First-principles data

HISS predicts that the (010) surface of IrSi in P21/c (6.8 Å film) has a calculated VBM–CBM gap of 0.00 eV.
HSE06 hybrid DFT gives the (100) facet of intermetallic HfPt2Cu in I4/mmm (5.9 Å film) a calculated VBM–CBM gap of 0.00 eV.
r2SCAN+SOC predicts that intermetallic MgTiAu4 in P4/mmm has a calculated VBM–CBM gap of 0.00 eV.
r2SCAN meta-GGA predicts that the (010) facet of magnesium rhodium silicide MgRhSi2 in Cmcm (17.9 Å film) has a calculated VBM–CBM gap of 0.00 eV.
DFT-LDA predicts that the (001) facet of scheelite-type barium tungsten oxide (12.5 Å film) has a calculated VBM–CBM gap of 4.43 eV.
HSE06 hybrid DFT gives the (11-20) facet of Sr2AsI in R-3m (13.7 Å film) a calculated VBM–CBM gap of 1.71 eV.
DFT (PBEsol) gives Au2ZnSiSe4 in Pmn2_1 a calculated VBM–CBM gap of 0.73 eV.
DFT-LDA gives the (100) facet of intermetallic LaRuSn3 in I4mm (9.5 Å film) a calculated VBM–CBM gap of 0.00 eV. In experiments on bulk LaRuSn3 (Pr3Rh4Sn13 type, Pm-3n), the band gap is 0 eV (a metal, no gap).
HSE06 hybrid DFT predicts that the erbium thallium selenide ErTlSe2 in R-3m (remark: doubtful) has a calculated VBM–CBM gap of 1.41 eV.
HSE06 hybrid DFT predicts that the (110) facet of intermetallic Ru2NiAl2 in I4mm (6.2 Å film) has a calculated VBM–CBM gap of 0.00 eV.
r2SCAN meta-GGA gives the (100) facet of intermetallic Co3PdNi3 in I4mm (3.8 Å film) a calculated VBM–CBM gap of 0.00 eV.
DFT (PBEsol) gives the (0001) facet of intermetallic ZnIr2Sn2 in P-3m1 (11.0 Å film) a calculated VBM–CBM gap of 0.00 eV.
DFT (PBEsol) predicts that a free-standing 2D crystal of SbSeO in C2 (3 layers) has a calculated VBM–CBM gap of 1.13 eV.
HISS gives the calcium aluminum fluoride Ca2AlF8 in C2/m a calculated VBM–CBM gap of 0.00 eV.
PBEsol+DMFT predicts that CoIrGeSi3 in Cm has a calculated VBM–CBM gap of 0.00 eV.
HSE06 hybrid DFT gives intermetallic VCoNi2 in P4/mmm a calculated VBM–CBM gap of 0.00 eV.